Simulation summary

We ran rev-vdW-DF2 on an ordered monolayer of the phosphonic acid C11H23O3P (R-PO(OH)2 → RPO3H* + ½ H2, R = undec-10-enyl) on unmodified copper (111) (packing density 3.64 molecules/nm², 1 per supercell) (remark: this kind of calculation missed its lab check; such tilts were far too large) and found that its tilt of the tails from the surface normal is 52 degrees.
We ran rev-vdW-DF2 on an ordered monolayer of the sulfonic acid C18H38O3S (R-SO3H → RSO3* + H*, R = octadecyl, H* on a surface anion) on bare monoclinic WO3(001) (1.84 molecules per nm², 1 per cell) (remark: this kind of calculation missed its lab check; such tilts were far too large; protons moved, so the layer isn't quite the equation's product) and found that its tilt of the tails from the surface normal is 71 degrees.
We ran rev-vdW-DF2 on an ordered monolayer of the sulfonic acid C8H18O3S (R-SO3H → RSO3* + ½ H2, R = octyl) on unmodified tungsten (110) (packing density 4.72 molecules/nm², 1 per supercell) (remark: this kind of calculation missed its lab check; such tilts were far too large) and found that its tilt of the tails from the surface normal is 35 degrees.
When an ordered monolayer of the alcohol C12H26O (R-OH → RO* + H*, R = dodecyl, H* on a surface anion) on bare monoclinic HfO2(001) (3.79 molecules per nm², 1 per cell) is calculated with rev-vdW-DF2 (remark: this kind of calculation missed its lab check; such tilts were far too large), the tilt of the tails from the surface normal is 49 degrees.
We ran rev-vdW-DF2 on an ordered monolayer of the thiol C11H24OS (R-SH → RS* + H*, R = 11-hydroxyundecyl, H* on a surface anion) on clean TiO2 anatase (101) (packing density 2.58 molecules/nm², 1 per supercell) (remark: this kind of calculation missed its lab check; such tilts were far too large; protons moved, so the layer isn't quite the equation's product) and found that its tilt of the tails from the surface normal is 63 degrees.